PET-MAD-S 1.6 (machine-learned potential) run on Cd2HgS2Se in Cm finished: highest zone-centre vibration of the computed cell = 279.3 cm⁻¹
r²SCAN+D4 run on SbAsP6 in R3 finished: highest zone-centre vibration of the computed cell = 417.0 cm⁻¹, energy of mixing from AsP3 and SbP3 in the R3 structure = 8.766 meV/atom